Simulation summary

| Formula | System | Theory | Cl-Hf distance at the transition state (a bond that the reaction forms) [Å] | Al-F distance at the transition state (a bond that the reaction forms) [Å] | Al-Cl distance at the transition state (a bond that the reaction breaks) [Å] | F-Hf distance at the transition state (a bond that the reaction breaks) [Å] | Lower bound on the transition state's imaginary frequency [cm-1] |
|---|---|---|---|---|---|---|---|
| HfF4(100) with one added HfF4 unit | ligand transfer F* + AlCl(CH3)2 → Cl* + AlF(CH3)2, which hands Cl to the added Hf atom (originally bonded to 6 F), 1.52 nm² supercell | r²SCAN+rVV10 | 2.41 | 1.78 | 2.93 | 2.09 | 90 |